HSE06 run on Y3ScAg2 (P4/mmm), (101) surface, 13.6 Å film finished: N(E) within ~0.2 eV of EF = 0.739 states/eV per atom
PBEsol run on B2 NiAl (Pm-3m), Ti substituting for Ni, 1 in 16 finished: substitution energy E_sub = 1.92 eV
r2SCAN run on MoSi2-type Cr2Al, vanadium replacing chromium, substituted fraction x = 1/18 finished: N(E) within ~0.4 eV of EF = 0.721 states/eV per atom
HSE06 run on In2AlAs3 (P6_3mc, no. 186), (10-10) surface, 10.9 Å thick film finished: average nearest-neighbor distance = 2.533 Å, slab thickness between the outermost nuclei = 9.332 Å, smallest interatomic separation = 2.364 Å
PET-OMat-S (machine-learned potential) run on MgCu3Zn2 (P6_3/mmc, no. 194) (remark: without LO-TO splitting) finished: highest phonon wavenumber at q = 0 (without LO–TO splitting) = 273 cm^-1
SOGGA11 run on BaNiSe2O8 (R-3) finished: calculated width of the largest electronic gap close to EF = 1.427 eV, calculated E_gap (HOMO-LUMO) = 1.427 eV
r2SCAN+SOC run on ZrCu4Al8 (Immm, no. 71), neutral carbon interstitial, supercell size: 26 atoms finished: N(E) within ~0.4 eV of EF = 0.291 states/eV per atom
OFR2 run on Zr7TiN8 (P4/mmm, no. 123), neutral hydrogen interstitial, 32-atom simulation cell, with respect to the elemental phases (remark: doubtful: it includes the strain energy of another functional's geometry) finished: energy of formation = 1.31 eV